crystal  space group  method  remark  energy of mixing from CaZrSi2O7 and CaZrGe2O7 in the C2 structure [meV/atom]
CaGeO7SiZr  P1  HSE06 hybrid DFT  doubtful: it includes the strain energy of another functional's geometry  1.520